Ti2C (Fd-3m), La substituting for Ti, 1 in 32 / r2SCAN / energy of substitution 2.94 eV
LiVN2 (I-42d, #122), Zn on the Li site, site fraction 1/8 / HSE06 / energy of substitution 1.35 eV
MgScNO (P4/mmm, #123), Y on the Sc site, site fraction 1/8 / r2SCAN / energy of substitution 1.06 eV
Zr5Te4 (I4/m, #87), Ru on the Zr site (12-fold site), site fraction 1/15 / MACE-MPA-0 (machine-learned potential) / energy of substitution 1.45 eV
TaZn7 (Fm-3m, #225), Hg on the Zn site (next to 12 Zn), site fraction 1/28 / LDA (remark: doubtful: it includes the strain energy of another functional's geometry) / energy of substitution 0.36 eV
γ′-Cu3Al, Mg on the Al site, site fraction 1/8 / r2SCAN / energy of substitution 0.66 eV
Ta2NbMoS8 (Pmm2), Te substituting for S (next to 2 Mo and 1 Ta), 1 in 16 / r2SCAN+D3(BJ) / energy of substitution 1.11 eV
Ti3Ta2C4 (C2/m, #12), Nb on the Ta site, site fraction 1/6 / LDA (remark: doubtful: it includes the strain energy of another functional's geometry) / energy of substitution 0.09 eV
Rh2ZnGe (P4/mmm, #123), Co on the Rh site, site fraction 1/16 / r2SCAN+rVV10 / energy of substitution 1.24 eV
Ti2RhC (R-3m, #166), N on the C site, site fraction 1/7 / HSE06 / energy of substitution -1.95 eV
Sr2Au2Ge3 (P21/m), As substituting for Ge (9-fold site), 1 in 12 / PBEsol / energy of substitution -0.32 eV
PbO2 (Pnma), Pd substituting for Pb, 1 in 8 / HSE06 / energy of substitution 1.79 eV
Sr2Rh4Sn3Sb (C222), Al substituting for Sn (5-fold site), 1 in 9 / r2SCAN / energy of substitution -0.15 eV
HfTaSe3Te (P3m1), As substituting for Te, 1 in 4 / rVV10 (remark: doubtful) / energy of substitution 0.27 eV
A15 Nb3Pt (Pm-3n), Rh substituting for Pt, 1 in 8 / LDA (remark: doubtful: it includes the strain energy of another functional's geometry) / energy of substitution 0.57 eV
MgGeP2 (magnesium germanium phosphide) (I-42d, #122), Sn on the P site, site fraction 1/16 / r2SCAN / energy of substitution 2.00 eV
ordered Cd0.5Zn0.5S0.75Se0.25 (R3m, #160), Sb on the Cd site (site 1 of 2), site fraction 1/8 / LDA (remark: doubtful: it includes the strain energy of another functional's geometry) / energy of substitution 2.78 eV
CoNi2Ga6 (P-3m1, #164), Fe on the Ni site, site fraction 1/8 / PBEsol / energy of substitution 1.00 eV
Mg3RuZn8 (P3m1, #156), Sn on the Mg site (next to 1 Mg, 3 Ru and 12 Zn), site fraction 1/9 / HSE06 / energy of substitution 1.06 eV
TaS2 (tantalum disulfide) (R-3m, #166), In on the Ta site, site fraction 1/8 / PET-MAD-S 1.6 (machine-learned potential) (remark: doubtful: it includes the strain energy of another functional's geometry) / energy of substitution 2.42 eV
Au5Sn (R32), Li substituting for Au (next to 10 Au and 2 Sn), 1 in 20 / HSE06 / energy of substitution -1.27 eV
La3SnO2 (I4/mmm, #139), N on the O site, site fraction 1/10 / MACE-MPA-0 (machine-learned potential) / energy of substitution 2.96 eV
pyrochlore calcium pyrotantalate, S on the O site (next to 2 Ta), site fraction 1/28 / MACE-MPA-0 (machine-learned potential) / energy of substitution 4.78 eV
TiTaC2 (P4mm), Nb substituting for Ta (site 1 of 3), 1 in 12 / PET-OMat-S (machine-learned potential) / energy of substitution 0.32 eV
Sr5CaO6 (C2/m), P substituting for O (site 2 of 2), 1 in 24 / MACE-MPA-0 (machine-learned potential) / energy of substitution 6.26 eV
Ca2Ir3NiGe4 (C222, #21), Sn on the Ge site (site 1 of 3), site fraction 1/12 / r2SCAN / energy of substitution 0.55 eV
SnS2 (R-3m), Ta substituting for Sn (site 2 of 2), 1 in 12 / HSE06+D3(BJ) (remark: doubtful: it includes the strain energy of another functional's geometry) / energy of substitution -1.09 eV
TiTa2 (I4/mmm), Hf substituting for Ta, 1 in 18 / HSE06 (remark: doubtful: it includes the strain energy of another functional's geometry) / energy of substitution 0.06 eV
wolframite-type indium vanadate, P on the In site, site fraction 1/4 / PBEsol / energy of substitution -0.55 eV
wolframite-type magnesium molybdate, Au on the Mg site, site fraction 1/4 / MS-B86bl (remark: doubtful: it includes the strain energy of another functional's geometry) / energy of substitution 7.62 eV
wurtzite indium nitride (P6_3mc, #186), Li on the In site, site fraction 1/18 / r2SCAN+D3(BJ)-ATM / energy of substitution 3.01 eV
Y4P3Se (I4/mmm), Bi substituting for Y (next to 5 P and 1 Se), 1 in 16 / PBEsol / energy of substitution 4.23 eV